Hf5Si3 in P63/mcm was studied in r²SCAN, where its volume per atom equals 18.3 Å³ per atom.
Sr2InNbO6 in P21/c was studied in r²SCAN, where its shear modulus equals 78 GPa and its elastic modulus equals 202 GPa.
Within r²SCAN, C15 ZrFe2 in Fd-3m is found to have a ρ of 7.53 g cm⁻³, an energy relative to the most stable decomposition products of -80 meV/atom, an atomisation energy per atom of 5.21 eV per atom and a DOS at the Fermi level of 0.60 per eV per atom. In the lab, it shows a density of 7614 kg/m³ (C15 Laves, polycrystal, theoretical density from lattice constant, XRD).
V2GaN in P63/mmc was studied in GGA-PBEsol, where its logarithmic average phonon frequency ω$_{log}$ equals 33.6 meV, its intrinsic London penetration depth equals 55 nm, its ξ$_{clean}$ equals 144 nm, its Fermi-surface variation of the superconducting energy gap Δ equals 81 % and its λ$_{ep}$⟨(ħω)²⟩ equals 948 meV².
Within r2SCAN+rVV10, AgIn5Te8 in P-42m is found to have a volume per atom of 34.9 Å³ per atom.
SnAlNb$_6$ in Pm$\bar{3}$ was studied in r²SCAN, where its formation enthalpy equals -0.22 eV per atom.
Within r2SCAN+U, yavapaiite-type BaGeP$_2$O$_8$ in C2/m is found to have a net spin moment of 0.00 μB per atom.
TiCu$_3$O$_4$ in P2/m was studied in r2SCAN+U, with HSE06's ε∞, where its wavenumber of the highest vibrational mode at the Brillouin zone center with TO–LO splitting equals 780 1/cm and its maximum refractive index n over all polarization directions equals 2.56.
CuLaBaTe$_3$ in Pnma was studied in strained cells' stresses (r2SCAN), where its longitudinal elastic modulus (AMSET input) equals 59 GPa.
Within r²SCAN, MgCoZn in Imma is found to have a ρ of 5.70 g cm⁻³, an energy relative to the most stable decomposition products of -2 meV/atom, an atomisation energy per atom of 2.72 eV per atom and a DOS at the Fermi level of 0.36 per eV per atom.
Within r²SCAN, a (131)-oriented surface of Ga$_2$Mg$_4$Nd in Cmmm is found to have an E$_{vac}$ − E$_F$ of 3.90 eV.
Within r²SCAN, InVTi$_2$ in Cmcm is found to have a volume per atom of 17.6 Å³ per atom.
BiSrLi in Pnma was studied in HSE, where its calculated minimum direct energy gap equals 1.07 eV.
Within r²SCAN, Pd$_5$MnMg$_2$ in Pbam is found to have a largest local moment of 4.12 Bohr magnetons, a magnetization of 0.00 T, a magnitude of the spin polarization at the Fermi level of 0.00 % and an E(lowest non-FM order) − E(FM) of -19 meV per magnetic atom.
Within HSE, YKTe$_2$ in R$\bar{3}$m is found to have a net spin moment of 0.00 μB per atom.
Within Boltzmann equation in r2SCAN+rVV10, KNbSe2 in P63/mmc is found to have an off-diagonal share of the lattice thermal conductivity at 300 K from r2SCAN Boltzmann transport of 1.69 %, a ratio of largest to smallest principal lattice thermal conductivity at 300 K from the phonon Boltzmann equation at the r²SCAN level of 1.77, a smallest eigenvalue of the κ$_L$ tensor at 300 K (r2SCAN-BTE) of 5.40 W/(m K), an average phonon linewidth-to-frequency ratio at 300 K from the Boltzmann transport equation with r2SCAN of 0.76 % and a direction-averaged lattice contribution to the thermal conductivity at 300 K from Boltzmann transport theory at the r2SCAN level of 8.16 W/(m K).